Simulation summary

According to HSEsol, InSbNi2O6 (R3, no. 146) has a total magnetic moment per atom of 0.0 μ_B/atom.
According to DFT (PBE), ScNbO4 (Cmmm, no. 65) (-1.2% biaxial strain in the (010) plane) has a maximum first-shell Nb–neighbour separation r_max of 2.017 Å and a lattice strain perpendicular to the (010) planes of 0.572 %.